Formula & Symmetry & Case & Theory & Remark & Result \\
\hline
monoclinic HfTi$_{3}$Mo$_{4}$C$_{8}$ & P2/m & neutral hafnium-on-titanium antisite defect (site 2 of 2), 32-site supercell & r2SCAN+SOC & - & D(E) averaged from about 0.4 eV below to about 0.4 eV above E$_{F}$ 0.314 states/eV per atom \\
tetragonal CaYPd$_{5}$Si$_{2}$ & P4/mmm & neutral palladium vacancy (12-fold site), 36-site supercell & r2SCAN+rVV10 & - & D(E) averaged from about 0.4 eV below to about 0.4 eV above E$_{F}$ 0.445 states/eV per atom \\
orthorhombic Pd$_{2}$B & Pnnm & palladium-site cadmium, substitution level 1/16 & DFT (LDA) & - & D(E) averaged from about 0.4 eV below to about 0.4 eV above E$_{F}$ 0.252 states/eV per atom \\
rhombohedral Ba$_{2}$CaBiO$_{6}$ & R$\bar{3}$ & - & DFT-PBEsol & - & D(E) averaged from about 0.4 eV below to about 0.4 eV above E$_{F}$ 0.824 states/eV per atom \\
hexagonal Hf$_{2}$GeSb & P6$_{3}$/mmc & neutral germanium-on-hafnium antisite defect, 32-site supercell & DFT (r2SCAN) & - & D(E) averaged from about 0.4 eV below to about 0.4 eV above E$_{F}$ 0.417 states/eV per atom \\
rhombohedral Sr$_{3}$Ni$_{3}$Ga$_{4}$ & R3m & neutral gallium vacancy (6-fold site), 30-site supercell & vdW-DF-cx & doubtful: the average over energy may be far from the value at the Fermi level itself, and can even change the other way & D(E) averaged from about 0.4 eV below to about 0.4 eV above E$_{F}$ 0.564 states/eV per atom \\
cubic Mo$_{6}$CuPt & Pm$\bar{3}$ & - & MS2 & doubtful & D(E) averaged from about 0.4 eV below to about 0.4 eV above E$_{F}$ 0.917 states/eV per atom \\
tetragonal Sc$_{2}$IrAg & P4/mmm & iridium-site ruthenium, substitution level 1/8 & DFT (r2SCAN) & - & D(E) averaged from about 0.4 eV below to about 0.4 eV above E$_{F}$ 0.563 states/eV per atom \\
orthorhombic Zr$_{3}$ZnO & Cmcm & - & DFT (r2SCAN) & - & D(E) averaged from about 0.4 eV below to about 0.4 eV above E$_{F}$ 0.630 states/eV per atom; G$_{VRH}$ 82.76 GPa; Young's modulus (Voigt–Reuss–Hill average) 208.2 GPa; Poisson's ratio from the Hill-averaged bulk and shear moduli 0.258; longitudinal sound velocity v$_{l}$ (polycrystalline) 6.034 km/s; v$_{t}$ (polycrystal) 3.447 km/s \\
tetragonal RhCu$_{2}$In & P4/mmm & indium-site germanium, substitution level 1/8 & DFT-PBEsol & - & D(E) averaged from about 0.4 eV below to about 0.4 eV above E$_{F}$ 0.287 states/eV per atom \\
Y2ZnAl3 & Fmmm & neutral Zn vacancy, 36-atom cell & hybrid DFT (HSE06) & - & D(E) averaged from about 0.4 eV below to about 0.4 eV above E$_{F}$ 0.416 states/eV per atom \\
monoclinic ZrTi$_{7}$C$_{4}$ & Pm & neutral carbon vacancy (site 2 of 3), 36-site supercell & hybrid DFT (HSE06) & - & D(E) averaged from about 0.4 eV below to about 0.4 eV above E$_{F}$ 0.506 states/eV per atom \\
Y2HfPt3Si4 & P-4m2 & Ni substituting for Pt (8-fold site), 1 in 9 & DFT (r2SCAN) & - & D(E) averaged from about 0.4 eV below to about 0.4 eV above E$_{F}$ 0.331 states/eV per atom \\
trigonal Hf$_{3}$Ta$_{2}$S$_{3}$Se$_{7}$ & P3m1 & - & r2SCAN+SOC & - & D(E) averaged from about 0.4 eV below to about 0.4 eV above E$_{F}$ 0.312 states/eV per atom \\
orthorhombic MnFe$_{3}$Co$_{3}$ & Fmm2 & - & MS1 & - & D(E) averaged from about 0.4 eV below to about 0.4 eV above E$_{F}$ 0.649 states/eV per atom; spin polarisation near the Fermi level -12.36 %; maximum spin magnetic moment on a single atom 2.633 Bohr magnetons \\
In3AlAsSb3 & P3m1 & - & r2SCAN+SOC & - & D(E) averaged from about 0.4 eV below to about 0.4 eV above E$_{F}$ 0.042 states/eV per atom \\